{"formula": "K2NiF4-type Ba₂O₄Zr", "xc": "Boltzmann equation in r2SCAN", "off-diagonal fraction κ_OD/κ_L at room temperature (BTE, r2SCAN) [%]": 8.36, "ratio of maximum to minimum directional lattice thermal conductivity at room temperature from the Boltzmann transport equation with the r2SCAN functional": 1.29, "lattice thermal conductivity along the least conductive direction at room temperature (BTE, r2SCAN) [W m-1 K-1]": 3.03, "average frequency-normalised phonon broadening at room temperature at the r2SCAN level [%]": 4.5, "mean κ_lat at room temperature obtained by solving the phonon Boltzmann equation with r2SCAN force constants [W m-1 K-1]": 3.62}